Q: What does r2SCAN give for a Ta_{Nb} center in Al5Rh4Nb (P4/mmm, no. 123) (1 in 4)?
A: The cell parameter a is 2.957 Å, the c lattice constant is 15.88 Å, the avg. dopant–NN distance (12 neighbors) is 2.890 Å and the relative change in volume per atom is -0.041 %.

Task: estimate the PBEsol result for Te substituting for P (9-fold site) in Pd2P (Cmc21) (8.33% Te).
Answer: cell parameter a 3.237 Å, length of lattice vector b 16.75 Å, c lattice constant 6.432 Å, avg. dopant–NN distance (9 neighbors) 2.694 Å and relative change in volume per atom 2.293 %

Q: What does HSE06 give for a Ge_{Si} center in orthorhombic bismuth metasilicate (Cmc21, no. 36) (1 in 4)?
A: The cell parameter a is 15.41 Å, the length of lattice vector b is 5.504 Å, the c lattice constant is 5.403 Å, the avg. dopant–NN distance (4 neighbors) is 1.747 Å and the relative change in volume per atom is 1.775 %.

Q: What does r2SCAN give for Y2Pt2Ga3 (P-1)?
A: The cell parameter a is 4.296 Å, the length of lattice vector b is 5.492 Å, the c lattice constant is 6.660 Å, the ρ_calc is 9.729 g/cm^3, the mean distance to the closest neighbouring atom is 2.714 Å and the mean Ga–neighbor distance (6 nearest neighbors) is 2.712 Å.

Task: estimate the r2SCAN result for an In_{Au} center in Ag3Au (I4/mmm, no. 139) (1 in 8).
Answer: cell parameter a 4.117 Å, c lattice constant 8.245 Å, avg. dopant–NN distance (12 neighbors) 2.934 Å and relative change in volume per atom 0.763 %

Task: estimate the r2SCAN result for a Bi_{Sn} center in SnRu2U2 (P4/mbm, no. 127) (1 in 6).
Answer: cell parameter a 7.551 Å, c lattice constant 3.461 Å, avg. dopant–NN distance (4 neighbors) 2.985 Å and relative change in volume per atom 0.494 %

Task: estimate the r2SCAN result for InZnCo2Ir2Ti2 (P-4m2, no. 115).
Answer: cell parameter a 4.311 Å and c lattice constant 6.120 Å

Q: What does r2SCAN give for a Lu_{Sc} center in TiSc2B6 (P-31m, no. 162) (1 in 12)?
A: The cell parameter a is 5.384 Å, the c lattice constant is 3.430 Å, the avg. dopant–NN distance (12 neighbors) is 2.512 Å and the relative change in volume per atom is 0.642 %.

Task: estimate the r2SCAN result for NiScLaP2 (P63mc, no. 186).
Answer: cell parameter a 4.024 Å, c lattice constant 13.57 Å, ρ_calc 5.315 g/cm^3, mean distance to the closest neighbouring atom 2.567 Å and shortest interatomic distance 2.376 Å

Q: What does r2SCAN give for Ga5In3P7Sb (Pm, no. 6)?
A: The cell parameter a is 6.992 Å, the length of lattice vector b is 4.021 Å and the c lattice constant is 13.44 Å.

Q: What does r2SCAN give for Mg2CdZnO4 (Cm)?
A: The cell parameter a is 12.10 Å, the length of lattice vector b is 3.329 Å and the c lattice constant is 5.798 Å.

Q: What does PBEsol give for a C_{Al} center in Al6Ge5 (R-3c, no. 167) (4.17% C)?
A: The cell parameter a is 11.29 Å, the c lattice constant is 11.63 Å, the avg. dopant–NN distance (5 neighbors) is 2.159 Å and the relative change in volume per atom is -2.708 %.